DFT results

r2SCAN gives Eu5Ge3 [I4/mcm, No. 140] a net spin moment of 4.39 μ_B/atom.